Calculated properties

According to r2SCAN+rVV10, C14H12CdN4O5S2 in #15 has a field gradient Vzz (Cd) of 6.76 ×10²¹ V/m², a field gradient's asymmetry (Cd) of 0.34, a field gradient Vzz (S) of 21.1 ×10²¹ V/m², a field gradient's asymmetry (S) of 0.25, a quadrupole coupling size (S) of 35.4 MHz and a highest NQR line (S) of 17.9 MHz.

According to r²SCAN, Sr2LaGaO5 in #69 has a shear modulus of 60.0 GPa, a Young's modulus of 152 GPa, a Poisson ratio of 0.26, a density of 5.84 g/cm³, a hydrostatic bulk modulus of 106 GPa and a universal anisotropy index of 0.12.

According to r²SCAN, Y2Ir2Zn3 in #12 has a nearest neighbours (Ir–Zn) of 2.55 Å and a nearest neighbours (Y–Ir) of 2.86 Å.

At the r2SCAN+rVV10 level, Ti2F13 in #2 shows a magnetic moment of 0.1 μB per atom.

At the r2SCAN + spin-orbit coupling level, CaAgPaS4 in #74 shows a valence spin splitting of 0.00 meV, a valence spin splitting coefficient α of 0.00 eV Å, a conduction spin splitting of 0.00 meV and a conduction spin splitting coefficient α of 0.00 eV Å.

According to HSE, Na3YPu2S6 in C2/m has a calculated band gap of 2.0 eV.

According to r²SCAN, TiTaGe2As2 in #99 has a volume of 17 Å³ per atom.

According to r²SCAN, Ca4RuAg in #15 has a plasma frequency of 2.56 eV, a rms Fermi velocity of 3.66 ×10⁵ m/s, a resistivity times mean free path of 28.8 ×10⁻¹⁶ Ω m², a lowest plasma frequency of 2.11 eV, a highest plasma frequency of 3.10 eV and a resistivity times mean free path along best axis of 20.3 ×10⁻¹⁶ Ω m².

At the r²SCAN level, Bi14Mo5O36 in #5 shows a shear modulus of 33.3 GPa, a Young's modulus of 86.8 GPa, a Poisson ratio of 0.30, a density of 7.92 g/cm³, a hydrostatic bulk modulus of 73.0 GPa and a universal anisotropy index of 0.38.

At the HSE level, Ti4VO8 in #1 shows a sizes of the largest moments within atomic spheres (V) of 1.90 μB and a sizes of the largest moments within atomic spheres (Ti) of 0.72 μB.

At the r²SCAN level, Co4Ir3 in Immm shows a states at the Fermi level of 1.12 per eV per atom.

At the r²SCAN level, Hf2AuZn6 in P-3m1 shows a volume of 16 Å³ per atom.

According to r²SCAN, Y2Ag3ScS6 in #12 has an electron mass (at 19° from [101]) of 0.60 m_e, an electron mass (along b) of 1.1 m_e and an electron mass (at 12° from [10−1]) of 3.8 m_e.

According to r2SCAN+rVV10, RbNdTe4 in P4/nbm has an electrons per atom (filled shells, Rb 4p) of 6.0, a band centre from the valence band top (filled shells, Rb 4p) of -11.79 eV, an electrons per atom (filled shells, Nd 5d) of 2.0, an electrons per atom (filled shells, Te 5s) of 1.8, a band centre from the valence band top (filled shells, Te 5s) of -11.31 eV and an electrons per atom (filled shells, Te 5p) of 4.4.

According to r²SCAN, Sc6CoCu in #139 has a formation energy of -0.1 eV per atom.

According to r²SCAN, SrPt4B4 in #87 has an elastic constant (C16) of 10.1 GPa.